DFT results

compound, symmetry, system, method, remark, result
Au3AgIn, P3m1, "(11-20) surface, 4.6 Å film", PBE, doubtful, DOS within ~0.2 eV of E_F 0.276 states/eV per atom
Li₄SO₃, "P3m1, #156", -, MACE-MPA-0 (machine-learned potential), -, volume 10.0 Å³/atom
In₂Ga₄Al₆As₃P₉, "P1, #1", -, PBE, -, harmonic average of the effective mass of holes over crystal directions 0.246 m_e
matlockite-type BiOI, -, "isolated sheet, 1 ML", revPBE+D3(BJ), -, conduction band minimum below the vacuum level 4.83 eV
In2NAs, Pmn21, under +2.4% of biaxial strain in the (001) plane (on the ordered crystal's own axes), PBEsol, -, calculated electronic gap between occupied and empty levels 0.000 eV
ordered Hf₀.₂₅Ti₀.₇₅N, "Cmmm, #65", +1% biaxial strain in the (001) plane ({110} of the parent cubic lattice), PBE, -, DOS within ~0.4 eV of E_F 0.418 states/eV per atom
BaMg₂Al₂, "Cm, #8", "Ga atom occupying an Al lattice site (next to 3 Al and 3 Mg), 1 of 12 replaced", PBE, -, unit-cell edge length a 13.62 angstrom; unit cell dimension b 4.472 angstrom; c-axis lattice parameter 10.28 angstrom; mean distance between the dopant and its 6 nearest neighbours 2.816 angstrom; volumetric strain based on volume per atom -0.342 %
YSc₂In₃N₆, "C2/m, #12", "(100) facet, 20.9-Å-thick slab", PBE, -, IP 4.33 eV
NbMoS₄, "Cm, #8", -, GFN1-xTB (tight binding), -, DOS within ~0.4 eV of E_F 0.584 states/eV per atom
RhAl₂, "P4/mmm, #123", -, LDA, -, DOS within ~0.4 eV of E_F 0.381 states/eV per atom
Fe₅Ni₂, "C2/m, #12", -, PET-OMat-S (machine-learned potential), -, frequency of the lowest Γ-point optical mode (negative values denote imaginary frequencies) 85.36 cm-1
ScN, "I4/mmm, #139", "Si atom occupying a N lattice site, doped at 1 in 16, biaxially strained by -1% in the (001) plane", PBE, doubtful, DOS within ~0.4 eV of E_F 0.168 states/eV per atom